First-principles data

PW91 run on LaB6(111) surface [Pm-3m], thickness t = 11.9 Å finished: WF = 4.02 eV [lab value: work function = 2.9 eV (single crystal, (111) face, thermionic and retarding methods)]
DFT-LDA run on VO2, (001) surface slab, thickness ≈ 7 Å finished: WF = 5.20 eV
GGA-PBEsol run on PtNiSi2, (010) surface slab, slab thickness of about 12 Å, surface indexed in the ordered cell finished: WF = 4.77 eV
GGA-PBE run on CaGa2P2(11-20) surface [P6_3/mmc], thickness t = 5.8 Å finished: WF = 4.24 eV
GGA-PBE run on Fe2CoNi(110) surface [P4/mmm], thickness t = 4.0 Å finished: WF = 4.79 eV
rev-vdW-DF2 run on IrPtGe2 [Pmn21], (100) surface, 7.4 Å film finished: WF = 4.89 eV
GGA-PBE run on η2-AlCu [C2/m], (100) surface, 18.9 Å film finished: WF = 3.95 eV
GGA-PBE run on ordered W0.5Mo0.5N(11-20) surface [P3m1], thickness t = 7.3 Å finished: WF = 3.91 eV
PBE+D3(BJ) run on ReSSe [P-3m1], sheet, 3 layers (remark: doubtful) finished: WF = 4.07 eV
GGA-PBEsol run on Tl3InGa2C3(10-10) surface [P-62m], thickness t = 16.0 Å finished: WF = 3.79 eV
DFT-LDA run on RhCo, (001) film, about 8 Å thick ({10-11} on the underlying hexagonal axes), with Ni for the outermost Co finished: WF = 4.97 eV
GGA-PBE run on HfCoNiSi2 [I-4m2], (100) surface, 3.7 Å film finished: WF = 4.17 eV